First-principles data

## beta-SiC, palladium on the silicon site (Pd_Si), charge +2
HSE06 (partly with r²SCAN force constants) + T-matrix results
remark: not checked against measurements; the defect's scattering is probably a little low; a charged defect's resonance can depend on the cell's size; from a small supercell, whose images affect the defect strongly
f_res,min from the phonon scattering phase shifts, sharp or broad resonance: 4.3 THz